Computed values

crystal & symmetry & functional & shear modulus μ [GPa] & elastic modulus (E) [GPa] \\
\hline
MgTi₃O & Cmcm & r²SCAN & 64 & 162 \\
Ba₈V₇O₂₂ & C2/m & r²SCAN+U & 45 & 116 \\
GdCd₃ & P6₃/mmc & r²SCAN & 18 & 49 \\
Ca₂HfO₄ & Pbca & r²SCAN & 68 & 175 \\
Gd3Ga2 & P4/mbm & r²SCAN & 35 & 87 \\
V₃MoO₆ & R3 & r²SCAN+U+rVV10 & 60 & 166 \\
TaNiTe₂ & Pmna & r²SCAN+rVV10 & 20 & 53 \\
HfTi₃CN₃ & Pm3̄m & r²SCAN & 200 & 485 \\
Re₂C & Pbcn & r²SCAN & 132 & 353 \\
ScZr & P6̄m2 & r²SCAN & 41 & 104 \\
Al15Sn8MoO32 & P1 & r²SCAN & 33 & 85 \\
MgInAlO₄ & Cmcm & r²SCAN & 68 & 180 \\
zircon-type NdVO₄ & - & r²SCAN+rVV10 & 42 & 115 \\
PdIn₇Se₂₀ & P1 & r²SCAN+rVV10 & 11 & 27 \\
Ti₄GaC₂ & Cmcm & r²SCAN & 121 & 296 \\
Sc₃SiN₂ & P6₃/mmc & r²SCAN & 114 & 275 \\